DFT results

Task: estimate the HSE06 result for a (11-20)-oriented surface of RbNbCl6 in No. 148 (4.7 Å slab).
Answer: ionisation energy 8.39 eV

Q: What does PBEsol give for the (100) surface of LaCoBC in P4/nmm (9.3 Å film)?
A: The electron work function is 3.42 eV.

Q: What does HSEsol give for a (1 1 0)-oriented surface of CaSiN2 in No. 122 (7.4 Å slab)?
A: The ionisation energy is 5.15 eV.

Q: What does vdW-DF-C09 give for an Ag(Pt) center in Ti2RhPtCu2Al2 in No. 115 (site fraction 1/4) (remark: doubtful: it includes the strain energy of another functional's geometry)?
A: The energy of substitution is 2.19 eV.

When SrFeO3 (Pm-3m) is measured, the ordered moment is 2.7 μB (cubic perovskite, for Fe, spiral order, near-stoichiometric oxygen).
Task: estimate the r2SCAN+rVV10 result for cubic perovskite SrFeO3 in No. 221.
Answer: electronic density of states near the Fermi level (within about 0.4 eV) 0.163 states/eV per atom, electron spin polarization in an energy window around E_F 11.22 % and maximum local spin moment 3.291 Bohr magnetons

Q: What does MACE-MPA-0 (machine-learned potential) give for BaPdCuGa in No. 160?
A: The minimum optical phonon frequency ω_min at the Γ point (imaginary modes negative) is 40.28 cm^-1.

Q: What does PBEsol give for the (010) surface of CsPbAs in R3m (10.9 Å film)?
A: The theoretical smallest direct gap is 0.704 eV.

Task: estimate the PBEsol result for KAcCl4 in No. 123.
Answer: theoretical widest band gap in the vicinity of the Fermi level 4.458 eV and theoretical electronic gap between occupied and empty levels 4.458 eV

Task: estimate the LDA result for a neutral Al-on-As antisite (next to 6 In) in In2AlAs3 in P-3m1 (24-atom cell, from the pure elements) (remark: doubtful: it includes the strain energy of another functional's geometry).
Answer: defect formation enthalpy ΔH_f 0.75 eV

Q: What does SOGGA give for Pb4SnSe3TeS in No. 6?
A: The enthalpy of formation is -0.44 eV atom⁻¹.

Task: estimate the HSE06 result for CaLa2In in No. 123.
Answer: electronic density of states near the Fermi level (within about 0.4 eV) 0.755 states/eV per atom

Q: What does r2SCAN give for La2Pd2Bi in No. 127?
A: The electronic density of states near the Fermi level (within about 0.4 eV) is 0.576 states/eV per atom.